formula & symmetry & theory & result \\
\hline
FeCoB & P4/mbm, #127 & DFT-r2SCAN & crystal density 7.84 g/cc; E$_{hull}$ (compound itself excluded from the hull) 48 meV per atom; cohesion energy 5.40 eV atom⁻¹; total DOS at the Fermi energy 0.68 per eV per atom \\
CsSnF5 & C2/m & DFT-r2SCAN & bulk modulus B$_{0}$ 23 GPa \\
Gd$_{2}$MnFe$_{3}$ & R$\bar{3}$m, #166 & DFT-r2SCAN & crystal density 8.54 g/cc; E$_{hull}$ (compound itself excluded from the hull) 55 meV per atom; cohesion energy 4.17 eV atom⁻¹; total DOS at the Fermi energy 1.14 per eV per atom \\
NiPdAl$_{3}$ & P$\bar{3}$m1, #164 & DFT-r2SCAN & magnetic moment per atom 0.00 μB per atom \\
CaCu$_{4}$In & F$\bar{4}$3m, #216 & DFT-r2SCAN & theoretical band gap E$_{g}$ 0.00 eV \\
PdCr$_{2}$Te$_{4}$ & Fd$\bar{3}$m, #227 & DFT-r2SCAN & crystal density 6.65 g/cc; E$_{hull}$ (compound itself excluded from the hull) 47 meV per atom; cohesion energy 3.27 eV atom⁻¹; total DOS at the Fermi energy 0.47 per eV per atom \\
Ta2NbN3 & P-62m & PBEsol, quasi-harmonic to first order & orientationally averaged linear TEC α at room temperature (GGA-PBEsol) 4.2 ppm/°C; mean linear CTE (300–1000 K, PBEsol) 5.3 ppm/°C; PBEsol Grüneisen parameter γ at room temperature 1.53 \\
Rb$_{2}$KFeF$_{5}$ & Pmm2, #25 & DFT-HSE06 & theoretical band gap E$_{g}$ 3.28 eV \\
LiAlSi & P63mc & DFT-r2SCAN & magnetic moment per atom 0.00 μB per atom \\
cubic K$_{2}$CrF$_{6}$ & - & r²SCAN+U & volume 15.0 Å3/atom \\
Li$_{2}$TiGeO$_{5}$ & Aem2, #39 & DFT-r2SCAN & crystal density 3.68 g/cc; E$_{hull}$ (compound itself excluded from the hull) 1 meV per atom; cohesion energy 5.41 eV atom⁻¹ \\
Rb$_{2}$NiFeO$_{4}$ & I$\bar{4}$, #82 & DFT-PBE & maximum local magnetic moment 2.89 Bohr magnetons; spontaneous magnetization 0.17 T \\